We ran HSEsol+SOC on PtSnTiS6 in R3, #146 (-1.2% biaxial strain parallel to (0001)) and found that its theoretical E_g (direct) is 1.853 eV.

We ran HSE06 hybrid DFT on Ge3TiO8 in P2/m, #10 (at the lattice parameters of Ge3SiO8) and found that its theoretical E_g (direct) is 3.324 eV.

We ran HSE06 hybrid DFT on Sn2ZnCdAs4 in I-4, #82 (at a pressure of 3 GPa) and found that its theoretical E_g (direct) is 0.685 eV.

We ran evGW0@r²SCAN on AlCl2I in C2/m and found that its theoretical E_g (direct) is 6.973 eV.